compound & theory & result \\
\hline
Ga hopping along Si⁴⁺-O-Si⁴⁺ in amorphous SiO2 with an oxygen vacancy (across 47: Si-O-Si 167°) at +4.0% strain & PET-MAD (a learned potential) & ΔE$_{f}$ referenced to the same atom in the Si crystal 1.95 eV; energy change ΔE of the diffusion jump -0.313 eV \\
Si⁴⁺–N–Si⁴⁺ diffusion path of germanium (nitrogen in place of oxygen) across site 21 (Si–O–Si bond angle 130°) in a-SiO$_{2}$ structure G & r2SCAN (VASP, relaxed) & ΔE$_{f}$ referenced to the same atom in the Si crystal 2.60 eV; migration barrier 0.204 eV \\